Simulation summary

Ba3Sc2IrO9 (P-3m1)
functional: HSE06, on the structure from r²SCAN
electronic contribution to the dielectric constant: 5.08

MgGa(BO3)(CO3) (P2/c)
functional: r²SCAN+rVV10
average volume per atom: 8.8 A^3/atom